First-principles data

LiSr4AsTe2Se (P63/mmc) by r2SCAN+rVV10 → atomic volume 30.9 Å³ per atom